Simulation summary

Crystal, Space group, Case, Functional, Remark, Result
baddeleyite-type hafnium dioxide, -, "Al–H complex (Al_Hf–H_i), total spin moment of 1 μB in the +1 charge state and 0 μB in the 0 charge state", HISS, the same atoms are lower as another defect, ΔQ in the one-dimensional configuration coordinate diagram (+1/0) 3.19 amu^½ Å; largest single-atom relaxation between charge states +1 and 0 0.14 Å
diamond cubic Si, Fd-3m, "interstitial C next to interstitial O, net spin 1 μB at charge +1 and 0 μB at charge 0", HSE06, -, ΔQ in the one-dimensional configuration coordinate diagram (+1/0) 0.79 amu^½ Å; largest single-atom relaxation between charge states +1 and 0 0.06 Å
β-Si3N4, P63/m, "interstitial N, net spin 0 μB at charge +1 and 1 μB at charge 0", r²SCAN, -, ΔQ in the one-dimensional configuration coordinate diagram (+1/0) 1.79 amu^½ Å; largest single-atom relaxation between charge states +1 and 0 0.23 Å
alpha-quartz SiO2, P3221, "interstitial Na, net spin 0 μB at charge +1 and 1 μB at charge 0", DD-r2SCAN, one charge is never the lowest (negative U), ΔQ in the one-dimensional configuration coordinate diagram (+1/0) 7.66 amu^½ Å; largest single-atom relaxation between charge states +1 and 0 0.80 Å
wurtzite GaN, P63mc, "Au on Ga's site, net spin 2 μB at charge 0 and 1 μB at charge -1", DD-r2SCAN, -, ΔQ in the one-dimensional configuration coordinate diagram (0/-1) 2.69 amu^½ Å; largest single-atom relaxation between charge states 0 and -1 0.16 Å
4H-silicon carbide, -, "Fe interstitial (Fe_i), total magnetic moment 3 μB for q = +1 and 2 μB for q = 0, metastable configuration at q = 0", r²SCAN, -, ΔQ in the one-dimensional configuration coordinate diagram (+1/0) 1.69 amu^½ Å; largest single-atom relaxation between charge states +1 and 0 0.20 Å